Simulation summary

At the r²SCAN+rVV10 level, copper gallium diselenide (CuGaSe2) (Pna21, no. 33) shows a ρ of 5.61 g/cc, an energy above the convex hull of competing phases of 8 meV/atom and an E_coh per atom of 3.69 eV/atom. Measurements on CuGaSe2 (I-42d) find a cohesive energy of 3.456 eV per atom (mass spectrometry). Measurements on CuGaSe2 (chalcopyrite, I-42d) find a density of 5.56 g/cm³.
According to r²SCAN, VMgO3 (Cmcm, no. 63) has a ρ of 2.95 g/cc, an energy above the convex hull of competing phases of -1 meV/atom and an E_coh per atom of 5.80 eV/atom.
At the GGA-PBEsol level, Mn5SiB2 (I4/mcm) shows a ρ of 7.09 g/cc, an energy above the convex hull of competing phases of 42 meV/atom and a D(EF) of 0.92 per eV per atom.
According to r²SCAN, AgIn8P7F48 (P1, no. 1) has a ρ of 3.47 g/cc, an energy above the convex hull of competing phases of 89 meV/atom and an E_coh per atom of 3.95 eV/atom.
According to r²SCAN, InCu (Pnma, no. 62) has a ρ of 8.54 g/cc, an energy above the convex hull of competing phases of 69 meV/atom, an E_coh per atom of 3.14 eV/atom and a D(EF) of 0.33 per eV per atom.
According to r²SCAN+rVV10, Zr3AsTe3 (P21/m) has a ρ of 6.69 g/cc, an energy above the convex hull of competing phases of 20 meV/atom, an E_coh per atom of 5.22 eV/atom and a D(EF) of 0.46 per eV per atom.
According to r²SCAN, In5Mn2Hf4 (Pbam, no. 55) has a ρ of 10.29 g/cc, an energy above the convex hull of competing phases of 41 meV/atom, an E_coh per atom of 4.19 eV/atom and a D(EF) of 0.52 per eV per atom.
At the r²SCAN+rVV10 level, Sn2Cd2Sb3P (C2, no. 5) shows a ρ of 5.59 g/cc, an energy above the convex hull of competing phases of 17 meV/atom and an E_coh per atom of 2.73 eV/atom.
According to r²SCAN, FeSmSi (P4/nmm, no. 129) has a ρ of 6.82 g/cc, an energy above the convex hull of competing phases of 62 meV/atom and a D(EF) of 0.68 per eV per atom.
At the r²SCAN level, AlIn3P4 (P-43m, no. 215) shows a ρ of 4.23 g/cc, an energy above the convex hull of competing phases of 9 meV/atom and an E_coh per atom of 3.50 eV/atom.
According to r²SCAN, Ag4TeSe5 (P-1, no. 2) has a ρ of 6.79 g/cc, an energy above the convex hull of competing phases of 56 meV/atom and an E_coh per atom of 2.68 eV/atom.
According to r²SCAN+D4, Ag4Ta7AsF48 (P1, no. 1) has a ρ of 5.20 g/cc and an energy above the convex hull of competing phases of 0 meV/atom.